{"compound": "4H-SiC", "system": "In_Si, 4H polytype, charge 0, spin 1/2, on the hexagonal site of Si, about C1 symmetry, nucleus: Si with 4 C at 1.85 to 1.89 Å, 1.85 Å from the atom with the most spin", "method": "hybrid DFT (HSE06)", "net unpaired spin inside the atomic Voronoi polyhedron [electrons]": 0.001, "Ns↑ − Ns↓ in the atom's PAW sphere [electrons]": -0.002, "net p-electron spin within the atom's projector augmented-wave sphere [electrons]": -0.005, "d-projected spin magnetization within the atom's PAW sphere [electrons]": 0.007}
{"compound": "diamond cubic Si", "space_group": "Fd3̄m", "system": "Hfᵢ, charge +2, spin 1, about C3v symmetry, nucleus: Si with 4 Si at 2.35 to 2.36 Å, 4.53 Å from the atom with the most spin, mean of 6 alike", "method": "r²SCAN on HSE06 geometries", "remark": "the ground state is unsure", "net unpaired spin inside the atomic Voronoi polyhedron [electrons]": 0.009}